First-principles data

crystal & space group & system & functional & result \\
\hline
Ta2VB4 & Immm & interstitial H & r²SCAN & change in the cell's net magnetic moment due to a single hydrogen interstitial 0.00 μB \\
Ca6Cu22Mg & Fm-3m & hydrogen at an interstitial site (H_i) & r²SCAN & change in the cell's net magnetic moment due to a single hydrogen interstitial 0.00 μB \\
Ti2MoB4C & R-3m & interstitial H & r²SCAN & change in the cell's net magnetic moment due to a single hydrogen interstitial 0.00 μB \\
C2TaZr & I4_1/amd & hydrogen at an interstitial site (H_i) & r²SCAN & change in the cell's net magnetic moment due to a single hydrogen interstitial 0.00 μB \\
In4PSb3 & Pmm2 & hydrogen at an interstitial site (H_i) & r²SCAN+rVV10 & change in the cell's net magnetic moment due to a single hydrogen interstitial 0.00 μB \\
CuLa4Pd3 & Pmm2 & hydrogen at an interstitial site (H_i) & r²SCAN & change in the cell's net magnetic moment due to a single hydrogen interstitial 0.00 μB \\
Y2NiZn & Amm2 & interstitial H & MS2 & change in the cell's net magnetic moment due to a single hydrogen interstitial 0.00 μB \\
TiW2B4 & P42/mmc & interstitial H & r²SCAN & change in the cell's net magnetic moment due to a single hydrogen interstitial 0.00 μB \\
Ni8Pt7Ru & P4/mmm & hydrogen at an interstitial site (H_i) & r²SCAN & change in the cell's net magnetic moment due to a single hydrogen interstitial -1.01 μB \\
Pt4HgSn7 & P-43m & interstitial H & BEEF-vdW & change in the cell's net magnetic moment due to a single hydrogen interstitial 0.00 μB \\
AlAuTe2 & Ibam & hydrogen at an interstitial site (H_i) & r²SCAN+rVV10 & change in the cell's net magnetic moment due to a single hydrogen interstitial 0.00 μB \\
Nb3VCo2Ni2Sn4 & Cmm2 & interstitial H & r²SCAN & change in the cell's net magnetic moment due to a single hydrogen interstitial 0.99 μB \\
Lu2NiSn6 & Cmmm & hydrogen at an interstitial site (H_i) & r²SCAN & change in the cell's net magnetic moment due to a single hydrogen interstitial 0.00 μB \\
Be4CuIr3 & Im-3m & hydrogen at an interstitial site (H_i) & r²SCAN & change in the cell's net magnetic moment due to a single hydrogen interstitial 0.00 μB \\
Ga3Zr & Pm-3m & hydrogen at an interstitial site (H_i) & revTPSS & change in the cell's net magnetic moment due to a single hydrogen interstitial 0.00 μB \\
Nb3Sb & Pm-3n & hydrogen at an interstitial site (H_i) & r²SCAN & change in the cell's net magnetic moment due to a single hydrogen interstitial 0.00 μB \\
Ir5ZnAl3Si & C2/m & interstitial H & r²SCAN & change in the cell's net magnetic moment due to a single hydrogen interstitial 0.00 μB \\
In4Pt3Sn & R-3m & hydrogen at an interstitial site (H_i) & r²SCAN+rVV10 & change in the cell's net magnetic moment due to a single hydrogen interstitial 0.00 μB \\
Fe6GeSi & P-6m2 & interstitial H & r²SCAN & change in the cell's net magnetic moment due to a single hydrogen interstitial -0.15 μB; net moment loss −ΔM on addition of one H atom 0.15 μB \\
Mo7N12Ta & Cm & hydrogen at an interstitial site (H_i) & r²SCAN & change in the cell's net magnetic moment due to a single hydrogen interstitial 0.00 μB \\
HfMo7N12 & Cm & hydrogen at an interstitial site (H_i) & r²SCAN & change in the cell's net magnetic moment due to a single hydrogen interstitial 0.00 μB \\
Ca6Ge7Ni16 & Fm-3m & hydrogen at an interstitial site (H_i) & r²SCAN & change in the cell's net magnetic moment due to a single hydrogen interstitial -0.78 μB \\
As8Co3Ni & Cm & hydrogen at an interstitial site (H_i) & r²SCAN & change in the cell's net magnetic moment due to a single hydrogen interstitial 0.00 μB \\
GaGe3Ti2 & Pmma & hydrogen at an interstitial site (H_i) & r²SCAN & change in the cell's net magnetic moment due to a single hydrogen interstitial 0.00 μB \\